First-principles data

Calculations on a statistically disordered mixed crystal of Ga$_{0.923}$B$_{0.077}$N (space group F$\bar{4}$3m, no. 216) with r2SCAN yield a mean Ga–N NN distance of 1.94 Å and a mean B–N NN distance of 1.66 Å.

Calculations on a random alloy of Ga1.5Al0.5O3 (space group R-3c) with r2SCAN yield a mean Ga–O NN distance of 1.99 Å and a mean Al–O NN distance of 1.93 Å.

Calculations on a statistically disordered mixed crystal of Co$_{21}$Ge$_{0.5}$W$_{1.5}$B$_{6}$ (space group Fm$\bar{3}$m, no. 225) with r2SCAN yield a mean Co–Ge NN distance of 2.34 Å and a mean Co–W NN distance of 2.38 Å.

With r²SCAN+rVV10, we obtain for a random alloy of PbSe0.756S0.244 (space group Fm-3m) a mean Pb–Se NN distance of 3.06 Å and a mean Pb–S NN distance of 3.00 Å.

With r2SCAN, we obtain for a statistically disordered mixed crystal of Ir$_{0.492}$Pt$_{0.508}$ (space group Fm$\bar{3}$m, no. 225) an average Ir–Ir nearest-neighbor distance of 2.73 Å, a mean Ir–Pt NN distance of 2.76 Å and an average Pt–Pt nearest-neighbor distance of 2.77 Å.

Calculations on a statistically disordered mixed crystal of SrAlIn$_{3}$ (space group I4/mmm, no. 139) with r2SCAN yield an average Al–Al nearest-neighbor distance of 2.71 Å, a mean Al–In NN distance of 2.82 Å and an average In–In nearest-neighbor distance of 2.93 Å.

Calculations on a statistically disordered mixed crystal of Ge$_{0.257}$Sr$_{0.743}$Te (space group Fm$\bar{3}$m, no. 225) with r²SCAN+rVV10 yield a mean Ge–Te NN distance of 3.19 Å and a mean Sr–Te NN distance of 3.31 Å.

Calculations on a statistically disordered mixed crystal of Cr$_{1.5}$Nb$_{0.5}$B$_{3}$ (space group Cmcm, no. 63) with r2SCAN yield a mean Cr–B NN distance of 2.30 Å and a mean Nb–B NN distance of 2.35 Å.

With r2SCAN, we obtain for a random alloy of Ga1.917Rh0.083Se3 (space group Cc) a mean Ga–Se NN distance of 2.43 Å and a mean Rh–Se NN distance of 2.43 Å.

With r²SCAN+U, we obtain for a statistically disordered mixed crystal of Ni$_{0.5}$Zn$_{0.5}$TiO$_{3}$ (space group R$\bar{3}$, no. 148) a mean Ni–O NN distance of 2.08 Å and a mean Zn–O NN distance of 2.12 Å.

Calculations on a random alloy of YMgAl0.476In0.524 (space group P-62m) with r2SCAN yield a mean Y–Al NN distance of 3.18 Å, a mean Y–In NN distance of 3.22 Å, a mean Mg–Al NN distance of 2.88 Å and a mean Mg–In NN distance of 2.93 Å.

With r2SCAN, we obtain for a random alloy of Co2Mn0.75Ta0.25Al (space group Fm-3m) a mean Co–Mn NN distance of 2.48 Å and a mean Co–Ta NN distance of 2.49 Å.